Calculated properties

Formula  System  Method  Remark  Bare-substrate work function [eV]
bare Cu(100)  ordered monolayer of the thiol C2H6S (R-SH → RS* + ½ H2, R = ethyl), 4.51 molecules per nm², 2 per cell  optB88-vdW on rev-vdW-DF2 geometries  not checked against measurements; noisy by about 0.05 eV  4.83
bare Co(0001) substrate  ordered monolayer of the alkyne C14H26 (R-C≡CH → RCC* + ½ H2, R = dodecyl), packing density 4.76 molecules/nm², 1 per supercell  optB88-vdW on rev-vdW-DF2 geometries  not checked against measurements; noisy by about 0.05 eV  5.24
bare Mo(110) substrate  ordered monolayer of the thiol C12H10S (R-SH → RS* + ½ H2, R = biphenyl-4-yl), packing density 4.09 molecules/nm², 2 per supercell  optB88-vdW on rev-vdW-DF2 geometries  not checked against measurements; noisy by about 0.05 eV  4.85
bare W(110) substrate  ordered monolayer of the alcohol C12H26O (R-OH → RO* + ½ H2, R = dodecyl), packing density 3.54 molecules/nm², 1 per supercell  optB88-vdW on rev-vdW-DF2 geometries  not checked against measurements; noisy by about 0.05 eV  5.06